Calculated properties

* rutile titania, v_Ti, M_tot = 1 μ_B at q = -1, M_tot = 0 μ_B at q = -2, metastable state at q = -2: DD-r2SCAN (remark: one charge is never the lowest (negative U); depends on the cell's size) E(−2/−1) - E_VBM 1.70 eV, E_CBM - E(−2/−1) 1.77 eV
* Ga₃AlP₄ (P4̄3m), Mn_Ga, ordered alloy: HSE06 (remark: less sure for a partly filled d or f shell; a charge may not be stable; this method missed its lab check) E(0/+1) - E_VBM 0.02 eV, E_CBM - E(0/+1) 2.27 eV
* Pb₂ZrTiO₆ (lead zirconate titanate 50/50) (R3m), Agᵢ: HSE06 (remark: a lower state may be missing; less sure for a partly filled d or f shell; the host's gap is unsure; this method missed its lab check) E(+2/+3) - E_VBM 0.78 eV, E_CBM - E(+2/+3) 3.14 eV, E(+1/+2) - E_VBM 1.03 eV, E_CBM - E(+1/+2) 2.88 eV, E(−1/+1) - E_VBM 3.23 eV, E_CBM - E(−1/+1) 0.69 eV
* monoclinic arsenic(III) selenide, Re_As, Wyckoff position 4e, coordinated by 3 Se at 2.43 Å on average: DD-RSH-CAM (remark: a lower state may be missing; spin-orbit coupling matters here, and is left out; less sure for a partly filled d or f shell) E(0/+1) - E_VBM 0.99 eV, E_CBM - E(0/+1) 1.17 eV, E(−1/0) - E_VBM 1.35 eV, E_CBM - E(−1/0) 0.81 eV
* ordered inverse spinel dizinc stannate (P4₁22), Agᵢ: DD-RSH-CAM (remark: a lower state may be missing; less sure for a partly filled d or f shell; the host's gap may be too wide; the guest may have taken a host atom's site; this method missed its lab check) E(+2/+3) - E_VBM 1.49 eV, E_CBM - E(+2/+3) 3.29 eV
* low quartz (silicon dioxide), Sc_Si: DD-RSH-CAM (remark: not converged with the cell's size; less sure for a partly filled d or f shell; the carriers may be the host's own; a charge may not be stable; the host's gap may be too wide; this method missed its lab check) E(+2/+3) - E_VBM 2.15 eV, E(+1/+2) - E_VBM 2.64 eV, E_CBM - E(+1/+2) 8.33 eV
* sinoite (disilicon dinitride oxide), P_Si–F_O center, global-minimum configuration found for each charge state: DD-r2SCAN (remark: not checked against measurements) E(−2/0) - E_VBM 6.25 eV, pressure coefficient of ε(0/-2) − E_V 33 meV/GPa, pressure dependence of the (0/-2) level depth below E_C, d(E_C − E_T)/dP 30 meV/GPa
* HfZrO₄ (hafnium zirconate) (P2₁), Bi_Hf, ordered alloy: G0W0@r2SCAN + r2SCAN relaxation energies (remark: spin-orbit coupling matters here, and is left out; the host's gap may be too narrow; not converged with the cell's size; not checked against measurements) E(−1/+1) - E_VBM 1.90 eV
* Ta3N5 (Cmcm), interstitial F: r2SCAN with HSE06 band edges (remark: a lower state may be missing; the guest may have taken a host atom's site; an unsure finite-size correction) E(+3/+5) - E_VBM 0.68 eV, E_CBM - E(+3/+5) 1.59 eV
* luzonite-type Ga₃AlAs₄, Pb_Al, ordered alloy: DD-RSH-CAM (remark: spin-orbit coupling matters here, and is left out; a charge may not be stable; this method missed its lab check) E(0/+1) - E_VBM 1.52 eV, E_CBM - E(0/+1) 0.37 eV, E(−1/0) - E_VBM 1.75 eV, E_CBM - E(−1/0) 0.14 eV
* BiSbTe₃ (P2/m), Clᵢ, ordered alloy: r2SCAN+rVV10 with HSE06 band edges (remark: an unsure finite-size correction; a lower state may be missing; spin-orbit coupling matters here, and is left out; this method missed its lab check) E(−1/+1) - E_VBM 0.22 eV, E_CBM - E(−1/+1) 0.39 eV
* rock-salt lead sulphide, Co_Pb: r2SCAN+rVV10 with HSE06 band edges (remark: spin-orbit coupling matters here, and is left out; less sure for a partly filled d or f shell; a charge may not be stable; this method missed its lab check) E(−1/0) - E_VBM 0.74 eV, E_CBM - E(−1/0) 0.06 eV
* ZrSiO₄ (zirconium orthosilicate) (I4₁/amd), Pt_Si: r2SCAN with HSE06 band edges (remark: spin-orbit coupling matters here, and is left out; less sure for a partly filled d or f shell; a charge may not be stable; the host's gap may be too narrow) E(−3/−2) - E_VBM 4.83 eV, E_CBM - E(−3/−2) 1.62 eV
* cubic lanthanum(III) oxide, Wᵢ: HSE06 (remark: a lower state may be missing; spin-orbit coupling matters here, and is left out; less sure for a partly filled d or f shell; r2SCAN misplaces the host's 4f levels; a charge may not be stable; the host's gap may be too narrow; this method missed its lab check) E(+4/+5) - E_VBM 2.42 eV, E_CBM - E(+4/+5) 2.53 eV, E(+3/+4) - E_VBM 2.55 eV, E_CBM - E(+3/+4) 2.40 eV, E(+2/+3) - E_VBM 3.41 eV, E_CBM - E(+2/+3) 1.54 eV
* an extra Ge atom in amorphous Si4O5N2, mean over cells' lowest sites: PBEsol on r2SCAN geometries (remark: not checked against measurements; a learned potential made the glass) E(0/+2) - E_VBM 1.40 eV
* zinc-blende AlP (F-43m), Te on P's site: HSE06 + a hydrogenic model with r2SCAN's band mass (remark: this method missed its lab check) E(0/+1) - E_VBM 2.23 eV, E_CBM - E(0/+1) 0.05 eV
* rhombohedral yttrium oxide fluoride (R3̄m), Pt_Y: r2SCAN with HSE06 band edges (remark: spin-orbit coupling matters here, and is left out; less sure for a partly filled d or f shell; the host's gap may be too narrow) E(+1/+2) - E_VBM 1.41 eV, E_CBM - E(+1/+2) 5.23 eV, E(0/+1) - E_VBM 1.69 eV, E_CBM - E(0/+1) 4.95 eV, E(−1/0) - E_VBM 2.07 eV, E_CBM - E(−1/0) 4.57 eV
* C (carbon) (Fd3̄m), Au_C, μ_tot(q = +1) = 2 μB, μ_tot(q = 0) = 3 μB: r2SCAN (remark: the spin is unsure; this method missed its lab check) E(0/+1) - E_VBM 1.30 eV, E_CBM - E(0/+1) 3.06 eV
* hafnon (hafnium orthosilicate), Er_Si: r2SCAN with HSE06 band edges + a polaron self-interaction correction (remark: the host's gap may be too narrow; the carriers probably lie mostly on the host's atoms; this method missed its lab check; 4f levels left out) E(−1/0) - E_VBM 2.08 eV, E_CBM - E(−1/0) 5.17 eV
* free-standing hexagonal BN monolayer with one N atom replaced by Pb: dielectric-dependent range-separated hybrid r2SCAN (remark: such values missed their lab check) E(+1/+2) - E_VBM -0.12 eV, ε(+2/+1) − E_vac -7.96 eV, E(0/+1) - E_VBM 2.72 eV, ε(+1/0) − E_vac -5.13 eV, E(−1/0) - E_VBM 5.23 eV, ε(0/-1) − E_vac -2.61 eV
* beta-trisilicon tetranitride, Hᵢ–Al_Si center, M_tot = 0 μ_B at q = 0, M_tot = 1 μ_B at q = -1, metastable state at q = -1: r2SCAN (remark: one charge is never the lowest (negative U); one charge would lose its carrier to a band; this method missed its lab check) E(−1/0) - E_VBM 5.02 eV, E_CBM - E(−1/0) -0.03 eV
* YAG (yttrium aluminum garnet) (Ia3̄d), Auᵢ: r2SCAN with HSE06 band edges (remark: a lower state may be missing; spin-orbit coupling matters here, and is left out; less sure for a partly filled d or f shell; an unsure finite-size correction; the host's gap may be too narrow) E(+1/+3) - E_VBM 1.65 eV, E_CBM - E(+1/+3) 4.60 eV
* paraguanajuatite (bismuth triselenide), Tiᵢ: DD-RSH-CAM (remark: a lower state may be missing; spin-orbit coupling matters here, and is left out; less sure for a partly filled d or f shell; this method missed its lab check) E(+2/+3) - E_VBM 0.67 eV, E_CBM - E(+2/+3) 0.08 eV
* 4H-SiC (P63mc), Cl on C's site next to a vacancy of Si, on the hexagonal site of C and the quasi-cubic site of Si, net spin 2 μB at charge +1 and 1 μB at charge 0: HISS (remark: the spin is unsure; this method missed its lab check) E(0/+1) - E_VBM 1.84 eV, E_CBM - E(0/+1) 1.84 eV
* rutile germanium oxide (P4₂/mnm), Cuᵢ: DD-RSH-CAM + a hydrogenic model with r2SCAN's band mass (remark: a lower state may be missing; less sure for a partly filled d or f shell; the host's gap may be too wide; this method missed its lab check) E(0/+1) - E_VBM 5.17 eV, E_CBM - E(0/+1) 0.02 eV
* corundum (aluminium oxide), In_Al, global-minimum configuration found for each charge state: HSE06 (remark: not checked against measurements) E(0/+1) - E_VBM 0.25 eV, pressure coefficient of ε(+1/0) − E_V -7 meV/GPa, pressure dependence of the (+1/0) level depth below E_C, d(E_C − E_T)/dP 58 meV/GPa
* C-type scandium(III) oxide, Au_Sc, Wyckoff 24d, CN = 6 (O), d_avg = 2.12 Å: G0W0@r2SCAN + r2SCAN relaxation energies (remark: spin-orbit coupling matters here, and is left out; less sure for a partly filled d or f shell; the host's gap may be too narrow; not converged with the cell's size; not checked against measurements) E(−2/0) - E_VBM 3.18 eV
* cubic calcium difluoride, v_F–La_Ca center, global-minimum configuration found for each charge state: HSE06 (remark: not checked against measurements) E(0/+1) - E_VBM 7.68 eV, pressure coefficient of ε(+1/0) − E_V 22 meV/GPa, pressure dependence of the (+1/0) level depth below E_C, d(E_C − E_T)/dP 54 meV/GPa
* InAlP₂ (P4̄m2), Ni_In: HSE06 (remark: less sure for a partly filled d or f shell; this method missed its lab check) E(−1/0) - E_VBM 0.38 eV, E_CBM - E(−1/0) 1.89 eV, E(−2/−1) - E_VBM 1.90 eV, E_CBM - E(−2/−1) 0.36 eV
* zinc-blende ZnS (F4̄3m), Ruᵢ: DD-RSH-CAM (remark: a lower state may be missing; less sure for a partly filled d or f shell; this method missed its lab check) E(+1/+2) - E_VBM 1.68 eV, E_CBM - E(+1/+2) 2.41 eV, E(0/+1) - E_VBM 2.60 eV, E_CBM - E(0/+1) 1.49 eV
* GaAl₃P₄ (P4̄3m), K_Ga, ordered alloy: DD-RSH-CAM E(0/+1) - E_VBM 0.67 eV, E_CBM - E(0/+1) 1.80 eV, E(−1/0) - E_VBM 1.08 eV, E_CBM - E(−1/0) 1.38 eV, E(−2/−1) - E_VBM 1.48 eV, E_CBM - E(−2/−1) 0.98 eV
* zinc-blende gallium(III) arsenide (F4̄3m), v_As–O_As center, M_tot = 1 μ_B at q = -1, M_tot = 0 μ_B at q = -2, metastable state at q = -1: DD-r2SCAN (remark: one charge is never the lowest (negative U); the same atoms are lower as another defect) E(−2/−1) - E_VBM 1.07 eV, E_CBM - E(−2/−1) 0.28 eV